DFT results

beta-lithium nitride in P6$_3$/mmc by r2SCAN => elastic constant C$_{11}$ 140 GPa, elastic constant C$_{12}$ 53.4 GPa, elastic constant C$_{13}$ 17.5 GPa, elastic constant C$_{33}$ 186 GPa, elastic constant C$_{44}$ 44.4 GPa
Ba$_3$PdSn$_2$O$_9$ in P$\bar{3}$m1 by r2SCAN => elastic constant C$_{11}$ 285 GPa, elastic constant C$_{12}$ 88.3 GPa, elastic constant C$_{13}$ 90.6 GPa, elastic constant C$_{33}$ 282 GPa, elastic constant C$_{44}$ 103 GPa, elastic constant C$_{14}$ -4.9 GPa
CaFe2Al2C in P4/mmm by r2SCAN => elastic constant C$_{11}$ 241 GPa, elastic constant C$_{12}$ 46.5 GPa, elastic constant C$_{13}$ 49.3 GPa, elastic constant C$_{33}$ 153 GPa, elastic constant C$_{44}$ 84.1 GPa, elastic constant C$_{66}$ 72.2 GPa
zinc tantalate (ZnTa$_2$O$_6$) in Imm2 by r2SCAN => elastic constant C$_{44}$ 80.0 GPa, elastic constant C$_{55}$ 77.9 GPa, elastic constant C$_{66}$ 33.0 GPa
Ti$_4$C$_2$AsP in P$\bar{6}$m2 by r2SCAN => elastic constant C$_{11}$ 261 GPa, elastic constant C$_{12}$ 139 GPa, elastic constant C$_{13}$ 142 GPa, elastic constant C$_{33}$ 335 GPa, elastic constant C$_{44}$ 165 GPa
FeSn$_2$O$_2$Cl$_2$ in C2/m by r²SCAN+U+rVV10 => elastic constant C$_{11}$ 97.9 GPa, elastic constant C$_{12}$ 40.9 GPa, elastic constant C$_{13}$ 13.2 GPa, elastic constant C$_{22}$ 78.4 GPa, elastic constant C$_{23}$ 17.6 GPa, elastic constant C$_{33}$ 33.0 GPa
Sc$_3$InO in Cmcm by r2SCAN => elastic constant C$_{11}$ 193 GPa, elastic constant C$_{12}$ 49.3 GPa, elastic constant C$_{13}$ 62.3 GPa, elastic constant C$_{22}$ 162 GPa, elastic constant C$_{23}$ 66.4 GPa, elastic constant C$_{33}$ 184 GPa
TaNbC in C2/m by r2SCAN => elastic constant C$_{11}$ 463 GPa, elastic constant C$_{12}$ 106 GPa, elastic constant C$_{13}$ 193 GPa, elastic constant C$_{22}$ 462 GPa, elastic constant C$_{23}$ 193 GPa, elastic constant C$_{33}$ 372 GPa
SrTi$_{11}$O$_{20}$ in P$\bar{1}$ by r²SCAN+U => elastic constant C$_{11}$ 206 GPa, elastic constant C$_{12}$ 88.5 GPa, elastic constant C$_{13}$ 122 GPa, elastic constant C$_{22}$ 285 GPa, elastic constant C$_{23}$ 106 GPa, elastic constant C$_{33}$ 255 GPa
WMo in Imma by r2SCAN => elastic constant C$_{11}$ 524 GPa, elastic constant C$_{12}$ 185 GPa, elastic constant C$_{13}$ 185 GPa, elastic constant C$_{22}$ 481 GPa, elastic constant C$_{23}$ 224 GPa, elastic constant C$_{33}$ 480 GPa
Sr$_6$NiRu$_2$O$_{12}$ in C2/m by r²SCAN+U => elastic constant C$_{44}$ 65.9 GPa, elastic constant C$_{55}$ 65.9 GPa, elastic constant C$_{66}$ 80.1 GPa, elastic constant C$_{15}$ -0.1 GPa, elastic constant C$_{25}$ -0.4 GPa, elastic constant C$_{35}$ 0.3 GPa
SrZn$_2$Al$_6$ in P4/mmm by r2SCAN => elastic constant C$_{11}$ 130 GPa, elastic constant C$_{12}$ 30.3 GPa, elastic constant C$_{13}$ 48.2 GPa, elastic constant C$_{33}$ 127 GPa, elastic constant C$_{44}$ 21.4 GPa, elastic constant C$_{66}$ 35.4 GPa
BaCe(CO3)2F in R-3m by r²SCAN+U => elastic constant C$_{11}$ 157 GPa, elastic constant C$_{12}$ 59.2 GPa, elastic constant C$_{13}$ 44.3 GPa, elastic constant C$_{33}$ 104 GPa, elastic constant C$_{44}$ 28.9 GPa, elastic constant C$_{14}$ -11.7 GPa
ScW3B4 in Pmm2 by r2SCAN => elastic constant C$_{11}$ 574 GPa, elastic constant C$_{12}$ 181 GPa, elastic constant C$_{13}$ 146 GPa, elastic constant C$_{22}$ 520 GPa, elastic constant C$_{23}$ 160 GPa, elastic constant C$_{33}$ 439 GPa
MoRu$_3$Al$_2$ in P4/mmm by r2SCAN => elastic constant C$_{11}$ 341 GPa, elastic constant C$_{12}$ 167 GPa, elastic constant C$_{13}$ 198 GPa, elastic constant C$_{33}$ 366 GPa, elastic constant C$_{44}$ 134 GPa, elastic constant C$_{66}$ 144 GPa
Y$_2$RhGa$_2$ in C2/m by r2SCAN => elastic constant C$_{46}$ 0.3 GPa